1. (101) Ca1 Sr5 Zn4 surface in P4/mmm, no. 123, 11.3 Å thick layer: DFT-HSE06 average DOS within approximately ±0.2 eV of the Fermi level 0.729 states/eV per atom
2. W2B3 in Imm2, (100) surface, 7.6 Å film: N12 average DOS within approximately ±0.2 eV of the Fermi level 0.327 states/eV per atom
3. Cu1 Ga1 Pt2 in I4/mmm, no. 139: optB86b-vdW average DOS within approximately ±0.2 eV of the Fermi level 0.251 states/eV per atom, average v<sub>F</sub> 9.644 10⁵ m/s
4. Al4 Co1 Cu2, film with its surfaces parallel to the (100) planes, thickness: approx. 12 Å, indexing: ordered cell: SCAN+rVV10 average DOS within approximately ±0.2 eV of the Fermi level 0.480 states/eV per atom
5. Ta3Au in P4/mmm, (110) surface, 7.1 Å film: DFT-r2SCAN average DOS within approximately ±0.2 eV of the Fermi level 0.956 states/eV per atom
6. Be2 Zr1 in P6/mmm, no. 191: DFT (LDA) average DOS within approximately ±0.2 eV of the Fermi level 0.667 states/eV per atom, average v<sub>F</sub> 3.925 10⁵ m/s
7. Pt1 Se3 Ta1 Te1 in Cm, no. 8, nanosheet, 3 monolayers: HSE06+D3(BJ) average DOS within approximately ±0.2 eV of the Fermi level 0.453 states/eV per atom
8. (100) Cu3 Hf1 Ti1 surface in P4/nmm, no. 129, 9.5 Å thick layer: r2SCAN+SOC average DOS within approximately ±0.2 eV of the Fermi level 0.631 states/eV per atom